{"compound": "Sb2S2Te", "system": "sheet", "method": "r2SCAN+rVV10", "ionization potential [eV]": 6.06}
{"compound": "Ga2CdZnO5", "space_group": "R3m", "system": "superlattice with a 2 + 2 repeat", "method": "HSE06", "calculated band gap [eV]": 1.30}
{"compound": "AuIn2Sn2Sb", "space_group": "P2/m", "system": "1 + 1 superlattice", "method": "rev-vdW-DF2", "density of states within about 0.4 eV of the Fermi level [states/eV per atom]": 0.412}
{"compound": "Ag2SiTeSe2", "space_group": "Cmc21", "method": "LDA", "formation energy [eV per atom]": -0.13}
{"compound": "Pt3Pd3Nb2", "space_group": "Pmmn", "system": "superlattice with a 2 + 2 repeat", "method": "r²SCAN", "density [g/cm³]": 14.64, "mean distance to the nearest neighbour [Å]": 2.762, "lattice constant a [Å]": 3.928, "lattice constant b [Å]": 8.027, "lattice constant c [Å]": 7.846, "mean distance from Pd to its 12 nearest neighbours [Å]": 2.794}
{"compound": "neptunyl(VI) fluoride", "system": "free-standing 2D crystal, parallel bilayer, O-on-O stacking", "method": "PBEsol+U+SOC", "calculated band gap [eV]": 2.80}
{"compound": "Au2NiRhO4", "space_group": "R-3m", "system": "1 + 1 superlattice", "method": "PET-OMat-S (machine-learned potential)", "bulk modulus [GPa]": 149}
{"compound": "PdB", "space_group": "Pnma", "method": "GGA-PBEsol", "density [g/cm³]": 9.563, "mean distance to the nearest neighbour [Å]": 2.025, "lattice constant a [Å]": 6.165, "lattice constant b [Å]": 3.095, "lattice constant c [Å]": 4.267, "mean distance from Pd to its 7 nearest neighbours [Å]": 2.357}
{"compound": "ZrSeHI", "system": "free-standing 2D crystal", "method": "PET-MAD-S 1.6 (machine-learned potential)", "remark": "doubtful: it includes the strain energy of another functional's geometry", "formation energy [eV per atom]": -1.15}
{"compound": "AlB2-type NbB2", "space_group": "P6/mmm", "method": "GGA-PBEsol", "formation energy [eV per atom]": -0.80, "experiment": "formation enthalpy = -251.2 kJ/mol (298 K)"}
{"compound": "Al2PtIr", "space_group": "R-3m", "system": "superlattice with a 2 + 2 repeat", "method": "GGA-PBEsol", "density of states within about 0.4 eV of the Fermi level [states/eV per atom]": 0.459}
{"compound": "Ni2PdPtSi2", "space_group": "P21/m", "system": "2 + 2 superlattice", "method": "GGA-PBEsol", "formation energy [eV per atom]": -0.72}